We ran HSE06 on MgPd$_6$Ta [P4/mmm] and found that its density of states N(E) averaged over approximately E$_F$ ± 0.2 eV is 0.200 states/eV per atom, its isotropic shear modulus μ (Hill approximation) is 83.03 GPa, its aggregate Young's modulus Y (VRH) is 213.8 GPa, its C$_{11}$ is 259.1 GPa, its C$_{12}$ is 128.3 GPa and its C$_{13}$ is 125.4 GPa. We ran MS2 on Hf$_3$MgPt$_2$ [P4/mmm] and found that its density of states N(E) averaged over approximately E$_F$ ± 0.2 eV is 0.772 states/eV per atom. We ran PBEsol on Mn2Co5Pt [P4mm] and found that its density of states N(E) averaged over approximately E$_F$ ± 0.2 eV is 1.078 states/eV per atom, its spin polarization ratio near the Fermi energy is -21.09 % and its maximum spin magnetic moment on a single atom is 3.281 μ_B. We ran LDA on hexagonal close-packed Mo and found that its density of states N(E) averaged over approximately E$_F$ ± 0.2 eV is 1.281 states/eV per atom and its average band velocity magnitude at E$_F$ is 5.189 10⁵ m/s. We ran vdW-DF3-opt1 on Bi$_2$Cs$_3$Rb$_3$ [P3m1] (+1.6% biaxial strain in the (0001) plane) and found that its density of states N(E) averaged over approximately E$_F$ ± 0.2 eV is 0.816 states/eV per atom. We ran vdW-DF-C09 on Au$_6$CrPd$_2$ [C2/m] and found that its density of states N(E) averaged over approximately E$_F$ ± 0.2 eV is 0.467 states/eV per atom, its spin polarization ratio near the Fermi energy is 29.03 % and its maximum spin magnetic moment on a single atom is 3.607 μ_B. We ran PBEsol on Ag$_2$PdY$_3$ [P4/mmm] and found that its density of states N(E) averaged over approximately E$_F$ ± 0.2 eV is 0.717 states/eV per atom. We ran LAK on IrPdSi$_2$ [Pmc2$_1$] (remark: doubtful: the average over energy may be far from the value at the Fermi level itself, and can even change the other way) and found that its density of states N(E) averaged over approximately E$_F$ ± 0.2 eV is 0.222 states/eV per atom. We ran r²SCAN on tetragonal Y4LuP5 [I4/m, No. 87] (+1% biaxial strain in the (001) plane) and found that its density of states N(E) averaged over approximately E$_F$ ± 0.2 eV is 0.070 states/eV per atom, its E(ε) − E(0) is 2.978 meV per atom and its average in-plane stress (tensile positive) is 2.189 GPa. We ran PBEsol on Ru$_2$V$_3$ [P4/mmm] (+2% biaxial strain in the (110) plane, other dimensions held) and found that its density of states N(E) averaged over approximately E$_F$ ± 0.2 eV is 1.207 states/eV per atom and its average in-plane stress (tensile positive) is 10.67 GPa. When AlCo$_2$ [Fd$\bar{3}$m] is calculated with LAK, the density of states N(E) averaged over approximately E$_F$ ± 0.2 eV is 0.788 states/eV per atom, the spin polarization ratio near the Fermi energy is -54.42 % and the maximum spin magnetic moment on a single atom is 1.872 μ_B. We ran r²SCAN on Al$_2$Nb$_3$ [P4/mbm] (at 5 GPa) and found that its density of states N(E) averaged over approximately E$_F$ ± 0.2 eV is 0.361 states/eV per atom.